Calculated properties

At the DFT-r2SCAN level, CsUTeO6 (Imma, no. 74) shows a formation enthalpy of -2.3 eV per atom.
According to DFT-r2SCAN, AgF$_6$Re (R$\bar{3}$) has a formation enthalpy of -2.1 eV per atom.
According to r2SCAN+U+rVV10, CeCo2Br8 (C2/c, no. 15) has a formation enthalpy of -1.1 eV per atom.
According to r2SCAN+rVV10, Cl$_4$CsRbSn (I4mm) has a formation enthalpy of -1.8 eV per atom.